Computed values

When RbNi9CuZn8Te2 (I-4m2) is calculated with r²SCAN, the Wulff-shape surface energy Σγ_hkl A_hkl/ΣA_hkl is 0.62 J/m2, the largest {hkl} Wulff area fraction is 64 %, the flatness of the minimum-surface-energy crystal shape is 3.58, the particle elongation (Gibbs–Wulff construction) is 1 and the formation energy E_f of 5 nm NPs is -0.171 eV/atom.
We ran r²SCAN on MoO2 (#4) and found that its calculated VBM–CBM gap is 0.34 eV.
When Ga4Al12GeAs15 (#160) is calculated with r²SCAN, the ΔE vs. competing phases is 39 meV per atom and the N(E_F) is 0.19 per eV per atom.
We ran r²SCAN on Cu3ZnGa2Si5AsP12 (#1) and found that its formation energy from the elements is -0.29 eV/atom.